Simulation summary

| Formula | Space group | System | Functional | Remark | Result |
|---|---|---|---|---|---|
| an extra Zn atom in amorphous ZrSiO4 | - | charge +2, mean over cells' lowest sites | DFT-r2SCAN | this method missed its lab check; a learned potential made the glass | distance from Zn to its nearest atom 1.87 Å |
| the reaction Ta(CH3)(NH3)Cl2* → Ta(CH3)(NH2)Cl2* + H* on N-terminated ε-TaN(10-11) | - | - | harmonic transition-state theory on RPBE//rev-vdW-DF2 | - | log10 of the forward rate constant in s⁻¹ (200 °C) 4.3; log10 of the forward rate constant in s⁻¹ (300 °C) 5.8; log10 of the forward rate constant in s⁻¹ (400 °C) 6.9 |
| CO adsorbed on Si-terminated MnP-type RhSi(011) (axes b < a < c) precovered with 2.5 Cl per nm² | - | 1.58 nm² cell | rev-vdW-DF2 | - | net Bader charge on the adsorbate -0.19 e; work function change on adsorption 0.06 eV; highest harmonic wavenumber of the adsorbate 1884 cm-1 |
| Au | Fm$\bar{3}$m, No. 225 | Al_Au at the (111) CTB | PBEsol on rescaled r2SCAN geometries (VASP) | not checked against measurements | segregation energy (on the site nearest the fault plane, negative if bound) -0.025 eV |
| gas-phase ligand exchange Cu(hfac)(cod) + BH3 → CuH(cod) + BH2OC(CF3)(CHC(CF3)(O)) | - | cod: 1,5-cyclooctadiene, hfac: hexafluoroacetylacetonate | ωB97X-D3(BJ) | - | reaction entropy at 298 K and 1 bar 39.6 J/(mol K); zero-point contribution to the reaction enthalpy 8.1 kJ/mol |
| ZrB$_{2}$ | P6/mmm, No. 191 | Ca$_{\mathrm{Zr}}$, rich limits set by the pure elements or spontaneous vacancies, ignoring other compounds | PBEsol on r2SCAN geometries | not checked against measurements; may not be converged with the cell's size | solution energy (Zr-rich, Ca from bulk Ca) 2.68 eV; solution energy (B-rich, Ca from bulk Ca) -0.56 eV |
| gas-phase insertion reaction of SiF$_{2}$ with BBr$_{3}$ giving BBr$_{2}$SiBrF$_{2}$ | - | - | CCSD(T)//ωB97X-D3(BJ) | the same calculation in ωB97M-V missed its lab check on activation energies; its basis overbinds saddles with such heavy atoms, so the barrier is probably too low | activation enthalpy at 298 K (from separated reactants, singlet path) 12.2 kJ/mol |
| otherwise clean GaP(110) | - | reaction AsHC(CH3)3* → AsH* + H* + CH2C(CH3)2(g) (β-hydride elimination; the group's β H atom goes to a surface P atom that is bonded to its site) at two bonded surface atoms (Ga-AsHC(CH3)3 and P-H), 1.25 nm² cell | RPBE//r2SCAN+rVV10 | not checked against measurements | reaction energy (to the separated products) 1.56 eV; reaction energy (to the adsorbed products, before desorption) 1.75 eV; desorption energy of the gaseous product -0.19 eV |
| cubic CdS | F$\bar{4}$3m, No. 216 | Mn$_{\mathrm{Cd}}$ | r2SCAN with HSE06 band edges | a further charge may be stable; this method missed its lab check | only stable charge 0.00 e |
| InGaZnO$_{4}$ | P2/m, No. 10 | W$_{\mathrm{In}}$, Ga and Zn ordered in rows, charge +1, spin 1, on the In site with 6 O at a mean 2.19 Å, about C2h symmetry, nucleus: O with 1 Ga at 1.95 Å and 3 In at 2.20 to 2.24 Å, 3.99 Å from the atom with the most spin, mean of 2 alike | DD-PBE0 on HSE06 geometries | sensitive to the k-mesh | isotropic ¹⁷O hyperfine coupling a -3.83 MHz; axial ¹⁷O hyperfine coupling b (A∥ = a + 2b) 0.40 MHz; quadrupole coupling eQVzz/h of ¹⁷O -1.65 MHz; net spin on the atom (in its Voronoi cell) 0.009 electrons |
| PH$_{3}$ on bare silicon(111), (2×2) with adatoms and rest atoms | - | coverage 0.65 per nm², intact | r2SCAN+rVV10 | this method missed its lab check; the gap nearly closes, so it's sensitive to the cell and method | adsorption energy (negative if bound) -0.61 eV |
| amorphous SiO2 of ordinary density, built by bond switching | - | one NO molecule, at one cell's bottleneck, centred 2.48 Å from the nearest atom of the undisturbed glass, closest contact O to O 2.63 Å | PBE0-D3(BJ) on r2SCAN+rVV10 geometries | not checked against measurements; the glass is a bond-switching model; the search can miss sites where the gas takes an electron or reacts | barrier to permeation (highest point of the easiest path through the glass, relative to the free gas) 0.13 eV; barrier to diffusion (highest point of the easiest path through the glass, relative to the lowest site) 0.43 eV |